DFT results

With GGA-PBEsol, we obtain for ErThAu2 (space group Pmma) (1 + 1 superlattice) a mean interatomic distance between erbium and its 7 nearest neighbouring atoms of 3.055 Å.